Computed values

Hf4NbZn5 [P4/mmm], neutral Zn monovacancy (site 3 of 3), 40 atoms per supercell by r2SCAN → density of states within about 0.4 eV of the Fermi level 0.564 states/eV per atom
Pt2Ag3 [P2/m], neutral Ag monovacancy (site 2 of 3), 30 atoms per supercell by PBEsol → density of states within about 0.4 eV of the Fermi level 0.530 states/eV per atom
Zr4N [Pm-3m], substitutional S impurity at the N site, 1 in every 8 substituted by HSE06 → density of states within about 0.4 eV of the Fermi level 0.656 states/eV per atom
TiTa2Mo5 [I4/mmm], neutral Ti-on-Ta antisite, 32-atom cell by r²SCAN+SOC → density of states within about 0.4 eV of the Fermi level 0.861 states/eV per atom
Hf3WAl8 [Cm] by PBEsol → density of states within about 0.4 eV of the Fermi level 0.477 states/eV per atom
Pd4GaAl3 [R3], neutral Pd-on-Ga antisite, 32-atom cell by r²SCAN+SOC → density of states within about 0.4 eV of the Fermi level 0.344 states/eV per atom
L12 VPd3 by mBEEF (remark: doubtful: the average over energy may be far from the value at the Fermi level itself, and can even change the other way) → density of states within about 0.4 eV of the Fermi level 1.111 states/eV per atom, spin polarisation near the Fermi level 66.89 %
LaPt4CuGa2 [R-3m], Zn substituting for Ga, 12.5% Zn by r²SCAN+D3(BJ) → density of states within about 0.4 eV of the Fermi level 0.396 states/eV per atom
4H hexagonal perovskite BaCrO3, neutral Ba monovacancy (site 1 of 2), 40 atoms per supercell by PBEsol (remark: not the ground state) → density of states within about 0.4 eV of the Fermi level 0.444 states/eV per atom, spin polarisation near the Fermi level 81.26 %, net spin moment of the cell 13.99 μB, largest spin moment on one atom 1.614 μB
Pd4Au3Al [I4/mmm], neutral Au monovacancy (next to 4 Au and 8 Pd), 32 atoms per supercell by r²SCAN+SOC → density of states within about 0.4 eV of the Fermi level 0.364 states/eV per atom
ordered Sn0.25Si0.75 [Pm] by HSE06 → density of states within about 0.4 eV of the Fermi level 0.064 states/eV per atom
L21 FeCo2Ga by LDA → density of states within about 0.4 eV of the Fermi level 0.713 states/eV per atom, spin polarisation near the Fermi level -34.66 %, largest spin moment on one atom 2.664 μB
SrAg6As2 [P4/mmm], neutral As monovacancy, 36 atoms per supercell by r2SCAN → density of states within about 0.4 eV of the Fermi level 0.278 states/eV per atom
MgTiPd14 [P4/mmm], neutral O at an interstitial site, 32 atoms per supercell by PBEsol → density of states within about 0.4 eV of the Fermi level 1.071 states/eV per atom
Ba3InO [R-3m], Sn substituting for In, 1 in 7 by HSE06 → density of states within about 0.4 eV of the Fermi level 0.627 states/eV per atom
ordered Hf0.4Zr0.6C [C2/m], substitutional N impurity at the C site (next to 4 Hf and 2 Zr), 1 in every 15 substituted by PBEsol → density of states within about 0.4 eV of the Fermi level 0.158 states/eV per atom
TaSn2S3Se3 [P3m1], neutral S-on-Se antisite (site 1 of 3), 36 atoms per supercell by r2SCAN → density of states within about 0.4 eV of the Fermi level 0.232 states/eV per atom
NbMo5 [C2/m], substitutional W impurity at the Nb site, 1 in every 6 substituted by WC → density of states within about 0.4 eV of the Fermi level 0.584 states/eV per atom
Nb2Cu3Al [P6_3/mmc] by PBEsol → density of states within about 0.4 eV of the Fermi level 1.107 states/eV per atom, spin polarisation near the Fermi level -11.66 %, largest spin moment on one atom 0.278 μB
Ta10Nb [C2/m] by rev-vdW-DF2 → density of states within about 0.4 eV of the Fermi level 1.340 states/eV per atom
Sc2PBi [R-3m], Hf substituting for Sc, 1 in 14 by PBEsol → density of states within about 0.4 eV of the Fermi level 0.544 states/eV per atom
Ba2NiCu [R3m], neutral Ba vacancy (site 2 of 2), 28-atom cell by MS-PBEl → density of states within about 0.4 eV of the Fermi level 0.801 states/eV per atom
SrIrZn2 [R3m], substitutional Y impurity at the Sr site, 1 in every 8 substituted by r²SCAN+SOC → density of states within about 0.4 eV of the Fermi level 0.465 states/eV per atom
YAl [Pm-3m] by HSE06 → density of states within about 0.4 eV of the Fermi level 0.303 states/eV per atom